compound & system & functional & Ir–H distance (bond broken in the reaction) [Å] & Ir–H Mayer BO (bond cleaved in the reaction) & distance between the Cl and H atoms that become bonded in the reaction [Å] & Mayer bond order for the chlorine–hydrogen bond established in the course of the reaction \\
\hline
reactant complex (RC) for the abstraction IrH(PF$_{3}$)$_{4}$(g) + Cl(g) → Ir(PF$_{3}$)$_{4}$(g) + HCl(g) & doublet & ωB97X-D3(BJ) & 1.62 & 0.70 & 3.48 & 0.00 \\